At the DFT-r2SCAN level, a Zn atom (bonded to 3 O; to 4 O without the defect; 2.47 Å from the defect) at an O vacancy (charge 0; the missing O was bonded to 2 In and 1 Zn; nearest metals In at 2.1 Å, In at 2.2 Å, Zn at 2.5 Å, Zn at 2.8 Å and Zn at 3.6 Å) in amorphous InGaZnO4 with a low mass density of 4.75 g cm⁻³ (remark: not checked against measurements; a learned potential made the glass; with the core hole its sign may differ) shows an initial-state Zn 1s binding-energy shift (relative to its element's mean in the defect-free film) of 0.81 eV and an initial-state Zn 1s binding-energy shift (relative to the same atom without the defect) of 0.70 eV.